pristine Si0.5Ge0.5(100) with buckled dimers in a p(2×2) arrangement, surface Ge atom (bonded to H and 3 Si; 0.4 Å below the adsorbate-free surface's top heavy atom) beside reacted HCl (split into Cl (on Si) and H (on Ge)), surface coverage 0.82 nm⁻² / PBEsol ΔSCF on r²SCAN+rVV10 geometries (remark: one random arrangement of the alloy; a 3p hole stands in for the 3d one; other products may be lower) / binding energy E_b of the germanium 3d5/2 level with respect to the vacuum level of the surface without adsorbates (calibrated to one measured line) 34.16 eV / ΔE_B(Ge 3d5/2) relative to the substrate line 0.23 eV
bare Ge(100), with buckled dimers (p(2×2)), surface Ge atom (bonded to 3 Ge, and to As of the adsorbate; 0.4 Å below the adsorbate-free surface's top heavy atom) beside reacted AsH3 (split into AsH2 (on Ge) and H (on Ge)), coverage 0.78 per nm² / r²SCAN ΔSCF on r²SCAN+rVV10 geometries (remark: its lab check passed, but had no case like this; a 3p hole stands in for the 3d one; other products may be lower) / binding energy E_b of the germanium 3d5/2 level with respect to the vacuum level of the surface without adsorbates (calibrated to one measured line) 33.52 eV / ΔE_B(Ge 3d5/2) relative to the substrate line -0.28 eV / Ge 3d5/2 XPS shift due to initial-state effects, measured from the substrate's own peak -0.35 eV / final-state contribution to the Ge 3d5/2 core-level shift relative to the substrate peak 0.07 eV